Calculated properties

crystal & system & method & remark & contribution of zirconium 4d atomic orbitals to the molecular orbital holding the excess electron in the relaxed anion [%] & contribution of carbon 2p atomic orbitals to the molecular orbital holding the excess electron in the relaxed anion [%] & r_rms (added-electron orbital, anion at its optimized geometry) [angstrom] \\
\hline
gaseous Zr(NMe2)3(O2CH) & name: tris(dimethylamido)(formato)zirconium & ωB97M-V//ωB97X-D3(BJ) & the ion is at best metastable & 88 & 6 & 1.6 \\